{"compound": "CsNO3", "space_group": "Pnma", "system": "(102) surface", "method": "r²SCAN+rVV10", "surface energy per unit area [J m⁻²]": 0.27}
{"compound": "trigonal SiS2", "space_group": "P-3c1", "method": "HSE06", "computed band-gap energy [eV]": 2.27}
{"compound": "hexagonal Ti4P2N3", "space_group": "P6_3/mmc", "method": "r2SCAN", "bulk modulus B0 [GPa]": 216}
{"compound": "alpha-Y2Si2O7", "space_group": "P-1", "method": "r²SCAN+rVV10", "bulk modulus B0 [GPa]": 143, "experiment": "Y2Si2O7 (γ, P21/c): bulk modulus = 112 GPa (ceramic)"}
{"compound": "magnetoplumbite-type PbAl12O19", "method": "HSE06", "computed lowest direct bandgap [eV]": 5.89}
{"compound": "BeSc2Te4", "space_group": "Pnma", "system": "interstitial H", "method": "the study of a defect (r²SCAN+rVV10, against HSE06's band edges)", "ΔHf of the defect at EF = E_VBM + Eg/2 in its most favorable growth limit [eV]": 1.54}
{"compound": "tetragonal NiPd5", "space_group": "P4/mmm", "method": "r2SCAN", "shear modulus G [GPa]": 65, "E-modulus [GPa]": 175}
{"compound": "hexagonal Lu2ZnSe4", "space_group": "P6_3mc", "method": "r2SCAN", "shear modulus G [GPa]": 29, "E-modulus [GPa]": 75}
{"compound": "tetragonal Cu3Al", "space_group": "I4/mmm", "system": "(110)-oriented surface", "method": "r2SCAN", "surface energy per unit area [J m⁻²]": 1.74}
{"compound": "monoclinic Ba4In7AlTe16", "space_group": "Pm", "method": "r²SCAN+rVV10", "enthalpy of formation [eV atom⁻¹]": -0.97}
{"compound": "rhombohedral Ba3GeO4", "space_group": "R3m", "method": "r2SCAN", "enthalpy of formation [eV atom⁻¹]": -2.53}
{"compound": "tetragonal Ir2ZrAl", "space_group": "P4/mmm", "system": "(111)-oriented surface", "method": "r2SCAN", "surface energy per unit area [J m⁻²]": 1.68}
{"compound": "monoclinic PtTe4", "space_group": "P2/m", "system": "(100)-oriented surface", "method": "r²SCAN+rVV10", "WF [eV]": 4.73}
{"compound": "tetragonal La3Co4Si2B2Br", "space_group": "I-4m2", "method": "PBEsol", "bulk modulus B0 [GPa]": 97}
{"compound": "hexagonal CsPmO2", "space_group": "P6_3/mmc", "method": "r2SCAN", "average volume per atom [Å3/atom]": 19.8}
{"compound": "Mg3MoO6", "space_group": "R-3", "method": "r2SCAN", "net magnetic moment μ [μB/atom]": 0.00}
{"compound": "trigonal BaSrZrNbO6", "space_group": "P3", "method": "r2SCAN", "theoretical density [g/cm³]": 6.03, "E_compound − E_competing phases [meV/atom]": 17, "cohesive energy per atom [eV atom⁻¹]": 6.64, "density of states at the Fermi energy [per eV per atom]": 0.10}
{"compound": "rhombohedral NiRh3SbO8", "space_group": "R-3m", "method": "r²SCAN+U", "net magnetic moment μ [μB/atom]": 0.00}
{"compound": "tetragonal InAlSi2Se4S2", "space_group": "I4/mcm", "method": "HSE06 with spin-orbit coupling", "Eg,dir − Eg (HSE06+SOC) [eV]": 0.65, "HSE06 band gap reduction due to spin-orbit coupling [eV]": 0.01}
{"compound": "orthorhombic Pa2ZrN3", "space_group": "Immm", "method": "RPBE", "remark": "−2.00 eV on another face", "DFT (RPBE) adsorption energy for N* [eV]": -2.58}
{"compound": "hexagonal IrB2", "space_group": "P6_3/mmc", "method": "r2SCAN", "net magnetic moment μ [μB/atom]": 0.00}
{"compound": "rhombohedral Sc6HfB8N2Cl", "space_group": "R3m", "method": "r2SCAN", "enthalpy of formation [eV atom⁻¹]": -1.28}
{"compound": "Y2O2(SO4)", "space_group": "C2/c", "method": "HSE06", "computed band-gap energy [eV]": 6.97}
{"compound": "rhombohedral PbLaMgTaO6", "space_group": "R3", "method": "r2SCAN", "hole self-trapping energy [eV]": 0.57, "STH level depth [eV]": 1.51}